{"compound": "the gas-phase insertion Pt(CH3)3Cp + SiHCl → Pt(SiHClCH3)(CH3)2Cp", "method": "transition-state theory with Eckart tunneling on r²SCAN-D4//ωB97X-D3(BJ)", "remark": "the same calculation in ωB97M-V missed its lab check on rates; may be far slower at low pressure; another path may be far faster", "log₁₀[k∞(100 °C)/(cm³ molec⁻¹ s⁻¹)]": -15.2, "log₁₀[k∞(200 °C)/(cm³ molec⁻¹ s⁻¹)]": -15.4, "log₁₀[k∞(300 °C)/(cm³ molec⁻¹ s⁻¹)]": -15.4, "log₁₀[k∞(400 °C)/(cm³ molec⁻¹ s⁻¹)]": -15.4}
{"compound": "layered hexagonal (held flat) BeO with Zn on 25% of the cation sites", "system": "stress-free, one quasi-random Be36Zn12O48 cell", "method": "DFT (r2SCAN)", "remark": "not checked against measurements", "lattice parameter a [angstrom]": 2.837, "lattice constant c [angstrom]": 5.207}